Simulation summary

crystal  symmetry  case  theory  remark  result
B6PAs3Sb2  #156  substitutional silicon on the arsenic site (site 1 of 3), on 1 of 12 sublattice sites  HSE06 hybrid DFT  -  theoretical maximum bandgap in the neighbourhood of the Fermi energy 0.989 eV; theoretical HOMO-LUMO energy gap ΔE_HL 0.000 eV
Pd3In2As  Cmc21  (100) surface, 11.6 Å film  DFT (PBEsol)  doubtful: the cells may differ in a second way, such as a distortion that only some of them made, so their differences needn't come from the stated change  slab thickness between the outermost nuclei 10.04 angstrom
Cd2SeTe  #31  (010)-oriented surface, film thickness 8.9 Å  Stillinger-Weber (force field)  -  surface energy σ 0.6 J/m2
Sn7Si9  #8  neutral tin-site vacancy (site 5 of 7), 48-atom host supercell, Si-rich regime  SOGGA11  doubtful: it includes the strain energy of another functional's geometry  defect formation enthalpy ΔH_f 0.4 eV
Ba3Cu4P4  #164  substitutional arsenic on the phosphorus site (3-fold site), on 1 of 12 sublattice sites  r2SCAN meta-GGA  -  average DOS within approximately ±0.4 eV of the Fermi level 0.406 states/eV per atom
hexagonal YH3O3  P63/m  Ba substituting for Y, 1 in 4  B3LYP  doubtful: the moment doesn't fit the electron count, so bands are partly filled on this k-mesh  theoretical maximum bandgap in the neighbourhood of the Fermi energy 4.955 eV; theoretical HOMO-LUMO energy gap ΔE_HL 0.000 eV; net μ_spin per cell 0.750 Bohr magnetons; largest single-site spin moment (m_max) 0.045 Bohr magnetons
Ga8As5Sb3  #25  neutral arsenic on the gallium site (site 1 of 6), 32-atom supercell  HSE06 hybrid DFT  doubtful  net μ_spin per cell 0.250 Bohr magnetons; largest single-site spin moment (m_max) 0.038 Bohr magnetons
Fe3Ir8  #12  (100)-oriented surface, film thickness 4.1 Å  PBEsol+DMFT  -  max. long-lived d moment (PM state) 2.221 Bohr magnetons; highest instantaneous on-site magnetic moment of the d electrons 2.595 Bohr magnetons
FePt3Au2  C2/m  -  r2SCAN meta-GGA  -  V/N 16 Å^3/atom
Ru6Pt  #166  (11-20)-oriented surface, film thickness 6.7 Å  PET-OMAD-S (machine-learned potential)  -  surface energy σ 3.0 J/m2
AcFBrI  R3m  sheet, 2 layers  HSE06+D3(BJ)  -  conduction-band effective mass 0.53 m₀
AgAlSe2  R-3m  (11-20) surface, 5.6 Å film  MACE-MPA-0 (machine-learned potential)  -  surface energy σ 0.4 J/m2
GaAl3P3As  Amm2  neutral P-on-Al antisite (next to 1 As and 3 P), 32-atom cell, from the pure elements  r2SCAN meta-GGA  -  defect formation enthalpy ΔH_f 3.4 eV
TiNbGaC  #186  neutral gallium-site vacancy, relative to the pure elements, supercell of 32 atoms  DFT (PBEsol)  -  defect formation enthalpy ΔH_f 3.1 eV
Cs2Li3I5  C2/m  (010) surface, 9.3 Å film  DFT (PBEsol)  -  E_vac − E_CBM 1.9 eV
AgAuSn  F-43m  (110) surface, 6.8 Å film  HSE06 hybrid DFT  doubtful: it includes the strain energy of another functional's geometry  surface energy σ 0.7 J/m2
AuAlS2  #84  neutral aluminum-site vacancy, relative to the pure elements, supercell of 32 atoms  PET-OMat-S+D3(BJ) (machine-learned potential)  -  defect formation enthalpy ΔH_f 5.5 eV
tetragonal strontium hafnate  #140  substitutional iridium on the hafnium site, on 1 of 8 sublattice sites  r²SCAN+rVV10  -  net μ_spin per cell 1 Bohr magnetons; largest single-site spin moment (m_max) 0.545 Bohr magnetons
InGaSe2  #25  substitutional cadmium on the gallium site (site 2 of 2), on 1 of 8 sublattice sites  DFT-LDA  doubtful: it includes the strain energy of another functional's geometry  substitution energy E_sub 0.9 eV
La4RhPd  #124  (101)-oriented surface, film thickness 4.7 Å  HSE06 hybrid DFT  -  theoretical E_gap 0.0 eV
WVS3Se  P3m1  neutral Se interstitial, 36-atom cell  PBEsol+DMFT  -  max. long-lived d moment (PM state) 0.518 Bohr magnetons; highest instantaneous on-site magnetic moment of the d electrons 1.843 Bohr magnetons
AlGa4N3As2  P1  -  PET-OMat-S+D3(BJ) (machine-learned potential)  -  arithmetic mean of the Voigt and Reuss shear moduli 69.89 GPa; polycrystalline Young's modulus (Hill) 174.4 GPa; maximum zone-centre vibrational frequency of the computational cell 609.9 1/cm; energy relative to the composition-weighted average of Al5N3As2 and Ga5N3As2 in their C2 forms -19.53 meV/atom; VRH Poisson's ratio 0.248; empirically predicted hardness H_V 10.55 GPa
MgCoO3  R-3  -  vdW-DF-C09  -  largest single-site spin moment (m_max) 0.715 Bohr magnetons
Au2GaSb  #122  -  optB86b-vdW  doubtful: it includes the strain energy of another functional's geometry  formation energy per atom 0.0 eV per atom